When Zr on Si's site next to interstitial K in α-quartz SiO2 (P3221) (charge +1) is calculated with r²SCAN (remark: such values missed their lab check), the O 1s EB(defective) − EB(pristine) in the initial-state picture for an atom 3.1 Å from the defect centre is 0.96 eV, the O 1s EB(defective) − EB(pristine) in the initial-state picture for an atom 3.3 Å from the defect centre is 0.95 eV, the Si 2p EB(defective) − EB(pristine) in the initial-state picture for an atom 3.5 Å from the defect centre is 0.97 eV, the O 1s EB(defective) − EB(pristine) in the initial-state picture for an atom 3.6 Å from the defect centre is 0.42 eV, the Si 2p EB(defective) − EB(pristine) in the initial-state picture for an atom 3.6 Å from the defect centre is 1.12 eV and the O 1s EB(defective) − EB(pristine) in the initial-state picture for an atom 3.7 Å from the defect centre is 1.18 eV.